O_i near the a-HfO2/a-SiO2 interface, 3.4 Å from interface 2 in a-HfO2, bonded to 2 O for q = +2 and to 4 Hf for q = -2 by TASK (remark: one site in one model; a metastable level in HSE06; the glass itself may hold the carrier; not converged with the cell's size; its depth differs with its charge; the same calculation in HSE06 missed its lab check) => ε(+2/+1) − E_VBM, a-HfO2 0.41 eV
O_i near the a-HfO2/a-Al2O3 interface, interface 1, depth 4.9 Å into a-Al2O3, CN(Al) = 2 and CN(O) = 1 for charge 0, CN(Al) = 3 for charge -2 by r2SCAN meta-GGA (remark: one site in one model; the defect moves or rebonds away from this site; not converged with the cell's size; its depth differs with its charge; the same calculation in HSE06 missed its lab check) => ε(0/-2) − E_VBM, a-HfO2 1.29 eV